NdRh3B2 (space group P6/mmm, #191), face: (1 0 0) / r2SCAN+rVV10 / (100) surface energy (lowest-energy termination) 2.23 J m⁻² / work function Φ of the (100) surface (lowest-energy termination) 4.14 eV
Zr5N3 (space group C2/c), face: (1 0 0) / r2SCAN meta-GGA / (100) surface energy (lowest-energy termination) 2.15 J m⁻²
Zr3Ta2Ga3 (space group P63/mcm, #193), face: (1 0 0) / r2SCAN+rVV10 / (100) surface energy (lowest-energy termination) 2.08 J m⁻²
Heusler Co2NbAl (space group Fm-3m), face: (1 0 0) / r2SCAN meta-GGA / (100) surface energy (lowest-energy termination) 2.54 J m⁻²
GdNi4In (space group F-43m), face: (1 0 0) / r2SCAN meta-GGA / (100) surface energy (lowest-energy termination) 1.24 J m⁻²
Ti3GaC2 MAX phase, face: (1 0 0) / r2SCAN meta-GGA / (100) surface energy (lowest-energy termination) 2.10 J m⁻²
Cd2GeSiAs4 (space group I-4), face: (1 0 0) / r2SCAN+rVV10 / (100) surface energy (lowest-energy termination) 0.81 J m⁻²
Zr4Pt2N (space group Fd-3m, #227), face: (1 0 0) / r2SCAN meta-GGA / (100) surface energy (lowest-energy termination) 2.02 J m⁻² / work function Φ of the (100) surface (lowest-energy termination) 3.56 eV
Y4Mg3In (space group Im-3m, #229), face: (1 0 0) / r2SCAN meta-GGA / (100) surface energy (lowest-energy termination) 0.94 J m⁻² / work function Φ of the (100) surface (lowest-energy termination) 3.47 eV
Zr4Co2Cd2In3 (space group P2/m, #10), face: (1 0 0) / r2SCAN meta-GGA / (100) surface energy (lowest-energy termination) 0.92 J m⁻² / work function Φ of the (100) surface (lowest-energy termination) 4.00 eV
half-Heusler ScPdBi, face: (1 0 0) / r2SCAN+rVV10 / (100) surface energy (lowest-energy termination) 1.01 J m⁻² / work function Φ of the (100) surface (lowest-energy termination) 3.58 eV